Calculated properties

Ga-site Mg in monoclinic gallium(III) oxide (octahedral Ga site, charge -1) was studied in r2SCAN + T-matrix (remark: not checked against measurements; the defect's scattering is probably a little low; a charged defect's resonance can depend on the cell's size), where its lowest phonon scattering resonance frequency (sharp or broad) from phase-shift analysis equals 5.8 THz.
Interstitial Ni in zinc-blende GeSi in F-43m (ordered model, neutral) was studied in HSE06 (partly with r2SCAN force constants) + T-matrix (remark: not checked against measurements; the real, disordered material conducts heat much less well; rough, as an atom is too loosely held to be harmonic), where its lowest phonon scattering resonance frequency (sharp or broad) from phase-shift analysis equals 1.6 THz.
Mg at an interstitial site in baddeleyite-type hafnia (charge +2) was studied in HSE06 (partly with r2SCAN force constants) + T-matrix (remark: not checked against measurements; the defect's scattering is probably a little low; a charged defect's resonance can depend on the cell's size; the host's anharmonic force constants fit less well than usual), where its lowest phonon scattering resonance frequency (sharp or broad) from phase-shift analysis equals 2.6 THz.
Al on C's site in 4H-SiC in P63mc (4H polytype, hexagonal (h) C site, charge +1, 2 unpaired electrons) was studied in r2SCAN + T-matrix (remark: not checked against measurements; the defect's scattering is probably a little low; a charged defect's resonance can depend on the cell's size; leaves out scattering by the defect's spin or reorientation), where its lowest phonon scattering resonance frequency (sharp or broad) from phase-shift analysis equals 4.9 THz.
Within r2SCAN + T-matrix, Si-site C in β-silicon nitride (charge -2, C relaxed off the site) (remark: not checked against measurements; the defect's scattering is probably a little low; a charged defect's resonance can depend on the cell's size; this method makes the pure crystal's conductivity far too high) is found to have a lowest phonon scattering resonance frequency (sharp or broad) from phase-shift analysis of 6.5 THz.